Calculated properties

compound & symmetry & method & result \\
\hline
orthorhombic Mg$_{2}$AlO$_{5}$B & Pbam & r2SCAN & formation enthalpy -3.02 eV per atom \\
Bi2GeS4 & R-3m & r²SCAN+rVV10 & G-modulus 25 GPa; Young's modulus E 62 GPa \\